Simulation summary

[r2SCAN+rVV10] H-covered Si(001)-2×1, strained by +3.0% in its plane, neutral P atom on Si's site, 2.51 nm² supercell: mean length of the P atom's bonds to the host (in the sixth atomic layer) = 2.37 Å, mean length of the P atom's bonds to the host (in the ninth atomic layer) = 2.37 Å, mean length of the P atom's bonds to the host (in the top atomic layer, without that site's H) = 2.34 Å
[r2SCAN+rVV10] clean Si(001)-2×1, with its top layer of Ge, neutral P atom on Si's site, 2.36 nm² cell: mean length of the P atom's bonds to the host (in the ninth atomic layer) = 2.34 Å
[r2SCAN+rVV10] H-covered AlN(0001)-2×2 with N adatoms, neutral P atom on N's site, cell area 1.00 nm²: mean length of the P atom's bonds to the host (in an adatom's place) = 2.44 Å, mean length of the P atom's bonds to the host (in the second atomic layer) = 2.36 Å, mean length of the P atom's bonds to the host (in the fourth atomic layer) = 2.20 Å, mean length of the P atom's bonds to the host (in the sixth atomic layer) = 2.34 Å
[r2SCAN+rVV10] clean Si(001)-2×1 terminated by a monolayer of Sb, neutral P atom on Si's site, 2.36 nm² supercell (remark: includes a rearrangement of the surface): mean length of the P atom's bonds to the host (in the third atomic layer (under a dimer row)) = 2.31 Å
[r2SCAN+rVV10] clean Ge(001)-(2×1) under −3.0% biaxial strain, neutral P atom on Ge's site, 1.20 nm² supercell: mean length of the P atom's bonds to the host (in the top atomic layer) = 2.39 Å, mean length of the P atom's bonds to the host (in the second atomic layer) = 2.38 Å, mean length of the P atom's bonds to the host (in the third atomic layer (between the dimer rows)) = 2.40 Å, mean length of the P atom's bonds to the host (in the third atomic layer (under a dimer row)) = 2.36 Å, mean length of the P atom's bonds to the host (in the fourth atomic layer (between the dimer rows)) = 2.41 Å, mean length of the P atom's bonds to the host (in the fourth atomic layer (under a dimer row)) = 2.37 Å
[r2SCAN+rVV10] H-terminated 4H-SiC(0001), neutral P atom on Si's site, 0.98 nm² supercell: mean length of the P atom's bonds to the host (in the top atomic layer) = 1.80 Å, mean length of the P atom's bonds to the host (in the third atomic layer) = 1.81 Å, mean length of the P atom's bonds to the host (in the fifth atomic layer) = 1.82 Å, mean length of the P atom's bonds to the host (in the top atomic layer, without that site's H) = 1.89 Å